DFT results

hybrid DFT (HSE06) run on ordered Ga0.125Al0.875As (space group P-4m2), (001) plane strained biaxially by +3%, remaining dimensions unchanged finished: calculated direct band gap = 1.992 eV
PW91 run on Al3GaInN5 (space group R3m), (0001) plane strained biaxially by +2%, remaining dimensions unchanged finished: calculated direct band gap = 1.298 eV